DFT results

r2SCAN+rVV10 gives the reaction Si-H* + SbCl3 → Si-SbCl2* + HCl (ligand exchange on a hydrogen-ended surface) on H-terminated Si(100)-(2×1) with one H per dimer atom (1.18 nm² surface cell) (remark: not checked against measurements; a lower path may exist) a surface reaction barrier from the adsorbed reactant, E_act of 1.86 eV, a ΔE‡ measured from the infinitely separated reactants of 1.44 eV, a barrier for the back reaction of the adsorbed products of 1.45 eV and a maximum uphill energy along the full pathway through desorption, from any state to any later one of 1.86 eV. HSE06-D3(BJ)//r2SCAN+rVV10 gives the reaction La-O-H* + ZnEt2 → La-O-ZnEt* + C2H6 (next cycle's ligand exchange; following O-H* + LaCp3 → O-La(C5H5)2* + CpH and then O-La(C5H5)2* + H2O → O-La(C5H5)(OH)* + CpH and then O-La(C5H5)(OH)* + H2O → O-La(OH)2* + CpH; the grafted La is bonded to two O and two OH of the surface) on α-cristobalite SiO2(101) with 4.9 single silanols per nm² (1.63 nm² cell) (remark: r2SCAN+rVV10 missed its lab check on barriers; a higher saddle may lie on the way; other bonds change too; the starting surface has a lower form) an E(TS) − E(adsorbed reactants) of 0.63 eV. rev-vdW-DF2//r2SCAN+rVV10 gives the reaction Zn(C2H5)2(g) → ZnC2H5* + C2H5* (dissociative adsorption) at two atoms of one trimer (bare As and bare As) on clean InAs(111)B-2×2 (1.92 nm² cell) (remark: r2SCAN+rVV10 missed its lab check on barriers) a surface reaction barrier from the adsorbed reactant, E_act of 0.79 eV, a ΔE‡ measured from the infinitely separated reactants of 0.29 eV, a reverse activation barrier Ea(rev) of 1.32 eV and an overall energy barrier (largest rise from any state to a later one) of 0.79 eV. rev-vdW-DF2//r2SCAN+rVV10 predicts that the etch step (*Ge)(*GeH)(*Si)Si(OH) + HF(g) + HF(g) → (*Ge)(*Si)SiF(OH) + *GeH2 + HF(g) (HF breaking the Si-Ge dimer bond, with a second HF as the proton's relay) on (OH + H)/Si₀.₅Ge₀.₅(100) (one Si–OH and one Ge–H per dimer, alternate sides of the row) (reactant geometry at Si: r(Si–O) = 1.66, r(Si–Si) = 2.36, r(Si–Ge) = 2.40 and 2.46 Å, scissile bond 2.46 Å, A_cell = 1.22 nm²) (remark: r2SCAN+rVV10 missed its lab check on barriers; a higher saddle may lie on the way; one random arrangement of the alloy) has an E(TS) − E(adsorbed reactants) of 1.46 eV. HSE06-D3(BJ)//r2SCAN+rVV10 with a ωB97M-V cluster correction gives the reaction SiH2Br2(g) → SiH2Br* + Br* (dissociative adsorption) at two bonded surface atoms (bare Ge and bare Ge) on otherwise H-saturated Ge(110) (1.36 nm² surface cell) (remark: r2SCAN+rVV10 missed its lab check on barriers) a surface reaction barrier from the adsorbed reactant, E_act of 0.36 eV, a ΔE‡ measured from the infinitely separated reactants of -0.20 eV, a reverse activation barrier Ea(rev) of 1.81 eV and an overall energy barrier (largest rise from any state to a later one) of 0.36 eV. HSE06-D3(BJ)//r2SCAN+rVV10 predicts that the reaction N-H* + Si2H6 → N-SiH2(SiH3)* + H2 (first ligand exchange) on β-Si₃N₄(0001) functionalized with 6.0 NH₂ and 6.0 NH per square nanometer (1.50 nm² supercell) (remark: r2SCAN+rVV10 missed its lab check on barriers) has an E(TS) − E(adsorbed reactants) of 1.41 eV, an energy of the activated complex with the isolated reactants taken as zero of 0.97 eV, a transition-state energy relative to the adsorbed products of 1.74 eV and a maximum rise in energy from any state to a later one on the full reaction and desorption profile of 1.41 eV. rev-vdW-DF2//r2SCAN+rVV10 gives the reaction WF6 → WF5* + F* (dissociative adsorption) on bare MgO(100) (1.41 nm² cell) (remark: r2SCAN+rVV10 missed its lab check on barriers) a surface reaction barrier from the adsorbed reactant, E_act of 1.19 eV, a ΔE‡ measured from the infinitely separated reactants of -0.58 eV and a reverse activation barrier Ea(rev) of 2.15 eV. rev-vdW-DF2//r2SCAN+rVV10 gives the reaction CH3* + H* → CH4(g) (recombinative desorption) at two bonded surface atoms (Ga-CH3 and Sb-H) on otherwise clean GaSb(110) surface (1.58 nm² surface cell) (remark: r2SCAN+rVV10 missed its lab check on barriers) an activation barrier of 1.25 eV and a barrier for the back reaction of the adsorbed products of 1.87 eV. RPBE//r2SCAN+rVV10 gives the reaction NH3 → NH2* + H* (dissociative adsorption) on bare monoclinic WO3(001) (1.08 nm² cell) (remark: r2SCAN+rVV10 missed its lab check on barriers; the saddle may be that of another motion) a surface reaction barrier from the adsorbed reactant, E_act of 2.23 eV, a ΔE‡ measured from the infinitely separated reactants of 1.53 eV and a reverse activation barrier Ea(rev) of 0.05 eV. rev-vdW-DF2//r2SCAN+rVV10 gives the ligand transfer F* + SiCl3(CH3) → Cl* + SiFCl2(CH3), which hands Cl to a top Hf atom (originally bonded to 6 F) on HfF₄ surface with (100) orientation (1.52 nm² surface cell) (remark: r2SCAN+rVV10 missed its lab check on barriers) a forward activation barrier starting from the adsorbed reactant of 0.80 eV, a relative energy of the transition state, with the separated reactants as zero of 0.26 eV and an ETS − E_products(ads) of 0.78 eV. HSE06-D3(BJ)//r2SCAN+rVV10 predicts that the reaction O-H* + SiH3(NiPr2) → O-SiH3* + HNiPr2 (first ligand exchange) on hydroxylated monoclinic HfO2(001), with 7.6 bridging OH per nm² (1.06 nm² cell) (remark: r2SCAN+rVV10 missed its lab check on barriers; other bonds change too) has an Ea from an intermediate of 0.25 eV, an energy of the activated complex with the isolated reactants taken as zero of -1.14 eV, a transition-state energy relative to the adsorbed products of 0.64 eV and a maximum rise in energy from any state to a later one on the full reaction and desorption profile of 0.86 eV. r2SCAN+rVV10 predicts that the reaction Si-O + H2O → Si-OH + H-O of one molecule with one Si-O bond in TiSi₂O₆ with an amorphous structure (local environment of one typical 1.61 Å bond: 4 O around the attacked Si, 1 Si and 1 Ti around the departing O, with a 139° bond angle at the latter) (remark: barely checked against measurements; a learned potential made the glass; other bonds change too; probably about 0.2 eV too low, to judge by coupled cluster on molecules; the search is unsure in glasses with a metal; the attacked bond doesn't fully break; a higher saddle may lie on the way) has an activation energy relative to the molecule's lowest-energy state next to the bond of 1.35 eV.